Computed values

Calculations on K2PdO3 [C2/m, monoclinic] with r2SCAN+D3(BJ)-ATM (remark: without LO-TO splitting) yield a top optical phonon of 524 cm-1.

With v2-sregTM, we obtain for La2TiTe [R-3m, rhombohedral] (at the lattice parameters of La2IrTe) a density of states within about 0.2 eV of the Fermi level of 1.181 states/eV per atom, a mean Fermi velocity of 2.165 10⁵ m/s, a spin polarisation near the Fermi level of 34.97 % and a largest spin moment on one atom of 1.357 μB.

Calculations on CoCu5 [P4/mmm] with MEAM (force field) (remark: without LO-TO splitting) yield a top optical phonon of 223 cm-1.

Calculations on Zr2Ti2PbP [I4mm] with MACE-MPA-0 (machine-learned potential) (remark: without LO-TO splitting) yield a top optical phonon of 305 cm-1.